{"formula": "InGa₆Sb₇", "sg": "No. 119", "xc": "GGA-PBEsol", "E_f [eV atom⁻¹]": -0.10}
{"formula": "RbC2N2Br", "sg": "C2/m", "case": "-1.5% biaxial strain in the (001) plane", "xc": "WC", "calculated band gap Eg [eV]": 5.34}